Simulation summary

tantalum(IV) carbide (Fm-3m, #225), vacancy-mediated bismuth diffusion, on Ta's site, paired with a vacancy of Ta by PBEsol on r2SCAN geometries (remark: the same calculation in r2SCAN missed its lab check; a saddle isn't fully relaxed) => activation energy of diffusion at a fixed vacancy concentration 5.07 eV